DFT results

## BaGeSi (P3m1)
r²SCAN results
net spin moment: 0.0 μB per atom

## Cd2Li2Sr (I4/mmm)
r²SCAN+rVV10 results
net spin moment: 0.0 μB per atom

## NiP4 (I4_1/a)
r²SCAN results
net spin moment: 0.0 μB per atom

## half-Heusler GeNiZr (F-43m)
r²SCAN results
net spin moment: 0.0 μB per atom

## GaNa3NiSi (P-3m1)
r²SCAN+rVV10 results
net spin moment: 0.0 μB per atom

## Zn2P2O7 (C2/c)
r²SCAN+rVV10 results
net spin moment: 0.0 μB per atom

## FO4SSb (P-1)
r²SCAN+rVV10 results
net spin moment: 0.0 μB per atom

## AsLiPd2 (Fm-3m)
r²SCAN results
net spin moment: 0.0 μB per atom

## DyHgSn (P-62m)
r²SCAN results
remark: 4f moments left out
net spin moment: 0.0 μB per atom

## PSi3Zr5 (P6_3/mcm)
r²SCAN results
net spin moment: 0.0 μB per atom

## Cs4MgBr6 (I4/mcm)
r²SCAN results
net spin moment: 0.0 μB per atom

## AuCrSeS (R3m)
r²SCAN results
net spin moment: 0.0 μB per atom

## HfN2Ti (I4_1/amd)
PBE results
net spin moment: 0.0 μB per atom

## RbNbB2O6 (Cc)
r²SCAN results
net spin moment: 0.0 μB per atom

## PPd2Ra (P4/nmm)
r²SCAN+rVV10 results
net spin moment: 0.0 μB per atom

## MoSi2-type PdTi2 (I4/mmm)
r²SCAN results
net spin moment: 0.0 μB per atom

## OsPTh (I4_1md)
r²SCAN results
net spin moment: 0.0 μB per atom

## As2CeKNi2 (P-3m1)
PBE results
net spin moment: 0.0 μB per atom

## Li3NbO4 (I-42m)
r²SCAN+rVV10 results
net spin moment: 0.0 μB per atom

## KNi2Po2 (I4/mmm)
r²SCAN results
remark: the magnetic order is undecided
net spin moment: 0.0 μB per atom

## Li4Si2B2O9 (P1)
r²SCAN results
net spin moment: 0.0 μB per atom

## Ag7Sn (P-6m2)
r²SCAN results
net spin moment: 0.0 μB per atom

## Al2MgRu2 (I4/mmm)
r²SCAN results
net spin moment: 0.0 μB per atom

## CsO2Sb (P-4)
r²SCAN results
net spin moment: 0.0 μB per atom

## Hg2O12Sr2U3 (C2/m)
r²SCAN results
net spin moment: 0.0 μB per atom

## Ge2LaOs2 (I4/mmm)
r²SCAN results
net spin moment: 0.0 μB per atom

## CsO6TaW (Ima2)
r²SCAN results
net spin moment: 0.0 μB per atom

## CdP4 (P2_1/c)
r²SCAN+rVV10 results
net spin moment: 0.0 μB per atom

## SrBiTe2Br (P3m1)
HSE06+D3 results
net spin moment: 0.0 μB per atom

## CdFHO (Pmn2_1)
optB86b-vdW results
net spin moment: 0.0 μB per atom

## HgInNb3Ti3 (R3)
r²SCAN results
remark: the magnetic order is undecided
net spin moment: 0.0 μB per atom

## KMo2O9V (Cm)
r²SCAN results
net spin moment: 0.0 μB per atom